Calculated properties

[optB88-vdW//rev-vdW-DF2] MoCl5(ads) → MoCl4(ads) + Cl(ads) on Mo(110) at a CO precoverage of 5.3 nm⁻², periodic surface cell of 1.12 square nanometres (remark: the same calculation in rev-vdW-DF2 missed its lab check on clean surfaces' barriers; the clean surface's value is doubtful): energy of the transition state less that on the clean surface, both relative to the gas = 0.66 eV
[r2SCAN+rVV10//rev-vdW-DF2] reaction Rh(hfac)(CO)2* → Rh(CO)2* + hfac* on Rh(211) precovered with 5.6 CO per nm², 1.78 nm² cell, hfac: hexafluoroacetylacetonate (remark: the same calculation in rev-vdW-DF2 missed its lab check on clean surfaces' barriers; the barrier may be too high, as the path starts above the reactants' lowest state; DFT didn't follow the whole path; the slab's lower magnetic state isn't used; it binds differently on the clean surface; the clean surface's value is doubtful): energy of the transition state less that on the clean surface, both relative to the gas = 2.11 eV
[rev-vdW-DF2] AlH3(N(CH3)3)* → AlH3* + N(CH3)3* on Ru(0001) precovered with 11.8 F per nm², periodic surface cell of 1.02 square nanometres (remark: this method missed its lab check on clean surfaces' barriers; only an estimate, as no saddle converged; the clean surface's value is doubtful): energy of the transition state less that on the clean surface, both relative to the gas = 1.08 eV
[r2SCAN+rVV10//rev-vdW-DF2] dissociation of adsorbed Ir(hfac)(CO)2 into adsorbed Ir(hfac)(CO) and adsorbed CO on Ir(211) carrying 7.7 preadsorbed O atoms per nm², 1.82 nm² cell, hfac: hexafluoroacetylacetonate (remark: the same calculation in rev-vdW-DF2 missed its lab check on clean surfaces' barriers; the barrier may be far too high, as the path may not begin at the reactant's lowest pose; it binds differently on the clean surface): energy of the transition state less that on the clean surface, both relative to the gas = 3.66 eV